Computed values

With r²SCAN with semicore states, we obtain for an O atom (bonded to 3 Ga at 1.85 to 1.87 Å) in amorphous In-Ga oxide (In:Ga = 1:5) (defect-free, quenched sample 4) (remark: such values missed their lab check; a learned potential made the glass) a NQCC C_Q for ¹⁷O of 5.01 MHz.
With HSE06, we obtain for V_O near the SiO<sub>2</sub>/Ge(001) interface (1.7 Å into the amorphous SiO2 from interface 2, at a site bonded to 2 Si) (remark: one site in one model; shallow levels aren't counted) a defect charge stable across the Ge bandgap of 0.00 e.
With r²SCAN+rVV10, we obtain for a surface O atom (bonded to H and 2 Ti; level with the adsorbate-free surface's top heavy atom) beside reacted hexafluoroacetylacetone (enol) (split into C5HF6O2 (on Ti) and H (on O)) on clean rutile TiO<sub>2</sub>(110) (coverage 0.87 per nm²) (remark: other products may be lower) a bond distance R(O–H) of 0.96 Å, a minimum O–Ti bond length of 2.01 Å and a max. O-Ti bond distance of 2.02 Å.
With HSE06, we obtain for Te replacing O (Te<sub>O</sub>) in bixbyite indium(III) oxide (net spin 1 μB at charge +3 and 0 μB at charge +2, in a metastable form at charge +3) (remark: it has rearranged away from the named sites; one charge is never the lowest (negative U)) a charge-state transition level (3+/2+) referenced to the VBM of 0.74 eV and a charge-state transition level (3+/2+) under the CBM of 1.86 eV.
Calculations on isolated Hf(ads) at step B (triangular microfacet) of Ti(0001) with r²SCAN+rVV10 (remark: this method missed its lab check on metal adatoms; the adatom is metastable, as it's lower once it enters or rearranges the surface) yield an atomic adsorption energy at the ascending step edge, relative to the free atom (negative if bound) of -6.383 eV.
Calculations on gas-phase ligand exchange between Zr(C<sub>2</sub>H<sub>5</sub>)F<sub>3</sub> and Zn(C<sub>2</sub>H<sub>5</sub>)<sub>2</sub> to form Zr(C<sub>2</sub>H<sub>5</sub>)<sub>2</sub>F<sub>2</sub> and Zn(C<sub>2</sub>H<sub>5</sub>)F with CCSD(T)//ωB97X-D3(BJ) (remark: not checked against measurements) yield a ΔH<sub>r</sub>(T = 298 K) of 119.5 kJ mol⁻¹.
Calculations on an O atom (neighbours In at 2.03 Å (which has 5 O), In at 2.08 Å (4 O), In at 2.16 Å (6 O); 3.38 Å from the defect) at an O vacancy holding one H (charge 0; as H on metal; the missing O was bonded to 3 In; nearest metals In at 2.1 Å, In at 2.1 Å, In at 2.2 Å, In at 3.1 Å and Zn at 3.5 Å) in amorphous In-Zn oxide (In:Zn = 5:1) with r²SCAN (remark: a learned potential made the glass; the structure isn't a minimum in HSE06; it may ionize in a larger cell; this form is never the stable one in HSE06) yield an atomic s spin population ρ<sub>s</sub> in the PAW sphere of 0.007 electrons and a p-orbital spin population in the atom's PAW sphere of 0.103 electrons.
With rev-vdW-DF2, we obtain for the reaction Ni(Cp)* → Ni* + (Cp)* on Ni/Si-terminated NiSi(111) precovered with 10.4 O per nm² (1.16 nm² cell) (remark: this method missed its lab check on clean surfaces' barriers; the surface itself rearranges; the layer rearranges into a lower form than its reference; an adsorbed state may be short-lived; the layer has a lower arrangement that the search missed; the saddle has no imaginary mode on a rigid slab; counts from the reactant's rearranged layer; the top may be too high, as its layer is in a higher form than the reactant's; the search may have missed a lower arrangement of the layer; may include a further rebuilding of the surface) a forward activation barrier from the adsorbed reactant of 0.22 eV.
Calculations on the Y-Zr pair (Y<sub>Al</sub>–Zr<sub>Al</sub>) in wurtzite aluminum nitride (charge -1, spin 1, about Cs symmetry, nucleus: Al with 4 N at 1.83 to 1.90 Å, 3.2 Å from the atom with the most spin, mean of 2 alike) with DD-PBE0 on HSE06 geometries (remark: sensitive to the k-mesh) yield a Voronoi spin population of the atom of 0.014 electrons.
Calculations on a Ga atom (bonded to 4 O; 2.98 Å from the defect) at an O vacancy (charge 0; the missing O was bonded to 2 Ga and 1 Zn; nearest metals Zn at 1.4 Å, Ga at 1.7 Å, Ga at 3.0 Å, Ga at 3.1 Å and Ga at 3.4 Å) in amorphous ternary oxide containing gallium and zinc in a mole ratio of 1 to 1 with LAK on r²SCAN geometries (remark: such values missed their lab check; a learned potential made the glass; the sign means little, as η is near 1) yield a quadrupole interaction constant C_Q of the ⁷¹Ga nucleus of 14.2 MHz.
With PBEsol on rescaled r²SCAN geometries, we obtain for a free-standing 0.92 nm diameter [100] nanowire of HfSi2 (Cmcm) (15 atoms per repeat, as Hf5Si10) (remark: this method missed its lab check on elements' work functions; partly reconstructed from the ideal cut) a Φ of 3.99 eV.
Calculations on orthorhombic Pmc2₁ MgZnO<sub>2</sub> with Ce at 1.3×10²¹ cm⁻³ on 6.25% of Mg sites (ordered alloy, periodic array of neutral dopants, at the undoped r2SCAN lattice, site symmetry m) with r²SCAN (remark: not checked against measurements) yield an average first-shell distance around cerium of 2.239 Å, a length of the shortest bond to cerium of 2.227 Å, a longest Ce nearest-neighbor bond length of 2.272 Å, a Ce offset from the regular lattice position of 0.07 Å, a net magnetisation per impurity atom of 1.02 μ_B and an average first-nearest-neighbor (1NN) distance at the host site prior to substitution of 1.964 Å.
With HSE06 ΔSCF on r²SCAN geometries, we obtain for a Ga atom (neighbours O at 1.87, 1.88, 1.98, 1.98 and 1.99 Å; nearest metal Ga at 2.73 Å) in amorphous ternary oxide containing gallium and zinc in a mole ratio of 5 to 1 (defect-free, quenched sample 5) (remark: not checked against measurements; a learned potential made the glass) a Ga 2p core-level binding energy shift relative to the Ga average in the defect-free film of -0.07 eV.
Calculations on the SnS-type SnGeSeTe monolayer with an upper Ge–Se sublayer and a lower Sn–Te sublayer (lowest form kept from a search in a 2×2 cell, on the polar form's lattice, space group Cmm2) with r²SCAN+rVV10 (remark: not checked against measurements; only roughly relaxed, and may have returned to the polar or another known form) yield a magnitude of the electrostatic potential step across it of 0.31 V and a vertical centre-to-centre distance between the highest and lowest atoms of 2.73 Å.
Calculations on the reaction Zr* + PMe3(g) → Zr(PMe3)* at a top Zr atom (originally bonded to 6 F) on a-ZrF<sub>4</sub> (1.39 nm² cell) with HSE06-D3(BJ)//r²SCAN+rVV10 (remark: not checked against measurements; one site of one small amorphous model) yield a reaction energy of ligand uptake of -1.54 eV.
With r²SCAN+rVV10 on rev-vdW-DF2 geometries, we obtain for an ordered monolayer of the carboxylic acid C11H5F17O2 (R-COOH → RCOO* + ½ H2, R = 1H,1H,2H,2H-perfluorodecyl) on bare WC(0001), ending in W (2.73 molecules per nm², 1 per cell) (remark: this kind of calculation missed its lab check; such changes were mostly too negative; a carboxylate has bent over, and binds through its carbon too) a ΔΦ of -0.24 eV.
With harmonic transition-state theory on RPBE//rev-vdW-DF2, we obtain for Rh(Me-amd)(CO)<sub>2</sub>(ads) → Rh(CH<sub>3</sub>NC(CH<sub>3</sub>)NCH<sub>2</sub>)(CO)<sub>2</sub>(ads) + H(ads) on the Rh(111) surface precovered with 6.4 CH<sub>3</sub> per nm² (1.57 nm² cell, Me-amd: N,N'-dimethylacetamidinate) (remark: may be too fast, as any rise to the separated fragments isn't counted) a log10 of the forward rate coefficient in s⁻¹ at 200 °C of -0.5, a log10 of the forward rate coefficient in s⁻¹ at 300 °C of 1.8 and a log10 of the forward rate coefficient in s⁻¹ at 400 °C of 3.5.
With HSE06, we obtain for the As-Ca pair (As<sub>N</sub>–Ca<sub>Ga</sub>) in hexagonal gallium nitride (charge 0, spin 1/2, about C3v symmetry) an integrated spin density summed over all As sites of 0.61 electrons, an integrated spin density summed over all Ca sites of 0.09 electrons, an integrated spin density summed over all Ga sites of 0.04 electrons and an integrated spin density summed over all N sites of 0.26 electrons.
Calculations on gaseous NiH(dmamp) (name: (1-dimethylamino-2-methyl-2-propoxo)hydridonickel) with r²SCAN-D4//ωB97X-D3(BJ) (remark: not checked against measurements) yield a vertical IE of 7.76 eV, an adiabatic ionisation potential (AIP) of 7.49 eV, an electron affinity (vertical) of 0.50 eV, an EA_ad of 0.77 eV and a vertical electron detachment energy of the anion of 1.03 eV.
With r²SCAN, we obtain for an O atom (bonded to 3 In and 2 Zn; 2.92 Å from the defect) at interstitial H (charge +1; as a hydroxyl; nearest metals In at 2.5 Å, Zn at 2.6 Å, In at 2.6 Å, Zn at 2.7 Å and Zn at 2.8 Å) in amorphous InGaZnO_x (In/Ga/Zn molar ratio 2/1/3) (remark: not checked against measurements; a learned potential made the glass; without the cell's charged background, about 0.2 eV higher per unit of positive charge; with the core hole its sign may differ) an O 1s BE shift (initial state only) vs. mean O BE of the defect-free film of -0.22 eV and an initial-state O 1s core-level shift (CLS) from the same atom's binding energy in the pristine structure of 0.17 eV.
With transition-state theory on r²SCAN+rVV10, we obtain for a Pd adatom on Cu(100) (remark: this method missed its lab check on barriers; the prefactor is assumed, and may be tenfold off) a rate constant k<sub>ex</sub>(25 °C) per path for exchange with a surface atom of 0.00026 s⁻¹, a rate constant k<sub>ex</sub>(100 °C) per path for exchange with a surface atom of 0.44 s⁻¹, a rate constant k<sub>ex</sub>(250 °C) per path for exchange with a surface atom of 2100 s⁻¹ and a rate constant k<sub>ex</sub>(400 °C) per path for exchange with a surface atom of 230000 s⁻¹.
With G0W0@ωB97X-D3(BJ)//ωB97X-D3(BJ), we obtain for gaseous Hf(NMe2)3(OMe) (name: tris(dimethylamido)(methoxo)hafnium) (remark: not checked against measurements) a BE of occupied level 1 (levels counted from the highest, degeneracies grouped) of 8.1 eV, a BE of occupied level 2 (levels counted from the highest, degeneracies grouped) of 10.2 eV, a BE of occupied level 3 (levels counted from the highest, degeneracies grouped) of 11.1 eV, a BE of occupied level 4 (levels counted from the highest, degeneracies grouped) of 12.8 eV, a BE of occupied level 5 (levels counted from the highest, degeneracies grouped) of 13.6 eV and a BE of occupied level 6 (levels counted from the highest, degeneracies grouped) of 14.8 eV.
Calculations on an H atom (neighbours Ga at 1.61 Å (which has 4 O), Ga at 1.84 Å (4 O); nearest O at 2.28 and 2.45 Å) at an O vacancy holding two H (charge 0; as two H on metals; the missing O was bonded to 3 Ga; nearest metals Ga at 1.9 Å, Ga at 2.3 Å, Ga at 2.7 Å, Ga at 3.0 Å and Ga at 3.3 Å) in amorphous ternary oxide containing indium and gallium in a mole ratio of 1 to 2 with r²SCAN (remark: such values missed their lab check, which had only other elements; a learned potential made the glass; includes a lasting rearrangement of the glass) yield an electric quadrupole coupling constant C_Q of the ²H nucleus of 0.079 MHz and a η<sub>Q</sub> of 0.28.
Calculations on the O atom (of those within 4 Å) whose 1s level changes most at an O vacancy (charge +2) in amorphous In-Ga oxide (In:Ga = 3:1) with r²SCAN (remark: such values missed their lab check; a learned potential made the glass; some sites aren't minima in HSE06; some sites include a lasting rearrangement of the glass) yield a site-averaged magnitude of C_Q for ¹⁷O (35 sites) of 3.69 MHz, a minimum absolute nuclear quadrupole coupling constant C_Q of oxygen-17 among 35 sites of 1.12 MHz, a max abs(C_Q) of ¹⁷O over 35 sites of 6.10 MHz, a site-to-site variation in the absolute ¹⁷O quadrupole coupling constant C_Q (1σ, 35 sites) of 1.34 MHz, a mean magnitude of the ¹⁷O quadrupolar coupling constant C_Q over the 7 sites coordinated by 2 In and 1 Ga of 4.71 MHz and a mean magnitude of the ¹⁷O quadrupolar coupling constant C_Q over the 6 sites coordinated by 2 In and 2 Ga of 3.28 MHz.
With r²SCAN+rVV10, we obtain for an F atom (bonded to 3 W of the surface) of reacted MoF6 (split into F5Mo (on O and W) and F (on W)) on W(110), with half a layer of O in threefold hollows (2×1) (coverage 0.88 per nm²) (remark: other products may be lower) a minimum adsorbate–substrate bond length d(F–W) of 2.11 Å, a largest F(adsorbate)–W(surface) bond distance of 2.36 Å and a vertical distance above the highest heavy atom of the adsorbate-free surface of 0.3 Å.
With r²SCAN, we obtain for F replacing As (F<sub>As</sub>) in zinc-blende gallium arsenide (F-43m) (net spin 0 μB at charge +2 and 1 μB at charge +1) (remark: one charge is never the lowest (negative U); this method missed its lab check) a charge-state transition level (2+/+) referenced to the VBM of 0.50 eV and a charge-state transition level (2+/+) under the CBM of 0.46 eV.
Calculations on an O atom (neighbours Ga at 1.87 Å (which has 4 O), In at 2.22 Å (6 O), In at 2.23 Å (5 O), In at 2.45 Å (6 O)) in amorphous ternary oxide containing indium and gallium in a mole ratio of 1 to 1 (defect-free, quenched sample 5, 1 eV broadening, energy scale calibrated to ZnO's measured peak) with r²SCAN with a full core hole (remark: such values missed their lab check; a learned potential made the glass) yield an O K-edge onset energy (σ = 0.25 Mb) of 531.93 eV, an O K-edge absorption centroid position in the 528–548 eV window of 538.48 eV, an O K-edge XAS peak position (1st of 4 peaks) of 533.6 eV, an O K-edge photoabsorption peak location (no. 2 of 4) of 535.9 eV, a photon energy at the 3rd of 4 O K-edge absorption maxima of 537.7 eV and an E<sub>peak</sub> (O K-edge XAS, peak 4 of 4) of 547.4 eV.
With HSE06, we obtain for a Ge atom (bonded to 4 Ge at 2.48 to 2.59 Å; 1.3 Å into the Ge from the interface) in a stack of GeO<sub>2</sub>-on-germanium system with (001) substrate orientation (remark: one small model of the interface) a ground-state Ge partial charge from intrinsic atomic orbitals of -0.04 e.
Calculations on the surface dissociation step SiCl2CH3* + * → SiClCH3* + Cl* on Si/Ti-terminated Ti5Si3(0001) with rev-vdW-DF2 (remark: not checked against measurements; the program warned about an electronic state) yield a ΔE<sub>rxn</sub> (species adsorbed separately) of -1.19 eV.
Calculations on an O atom (bonded to 2 In and 1 Ga at 1.85 to 2.15 Å) in amorphous InGaZnO_x (In/Ga/Zn molar ratio 3/2/1) (defect-free, quenched sample 7) with r²SCAN with semicore states (remark: such values missed their lab check; a learned potential made the glass) yield a NQCC C_Q for ¹⁷O of 5.65 MHz.
Calculations on Se replacing O (Se<sub>O</sub>) in baddeleyite (zirconium dioxide) (on the O site with 3 Zr neighbours at a mean 2.09 Å, net spin 0 μB at charge +8 and 1 μB at charge +7) with HSE06 + one-dimensional multiphonon theory (remark: it has rearranged away from the named sites; one charge is never the lowest (negative U); an unsure charge correction; other routes probably dominate; depends on where the coupling is taken; such values missed their lab check badly, and real capture can be far faster) yield a direct NMP electron capture cross section, 300 K, charge state +8 of 6.4e-23 cm², a direct NMP electron capture cross section, 150 K, charge state +8 of 2.1e-23 cm², a direct NMP electron capture cross section, 450 K, charge state +8 of 4e-22 cm², a direct multiphonon electron capture coefficient at 300 K for the defect in charge state +8 of 4.3e-16 cm³/s and an E<sub>σ</sub> for electron capture near 300 K, initial charge state q = +8 of 0.09 eV.
With ωB97X-D3(BJ), we obtain for the protolysis of Ir(Me-amd)(CO)<sub>2</sub> by HCl in the gas phase, giving IrCl(CO)<sub>2</sub> and HMe-amd (HMe-amd: N,N'-dimethylacetamidine, Me-amd: N,N'-dimethylacetamidinate) a length of the new iridium–chlorine bond in the first reaction product of 2.23 Å, a Mayer bond order of the new Ir-Cl bond in the first product of 0.98, an Ir Hirshfeld charge (first product) of 0.11 e, a distance between the newly bonded H and N atoms in the second product of 1.00 Å and a Mayer bond index for the H-N bond formed in the second product of 0.97.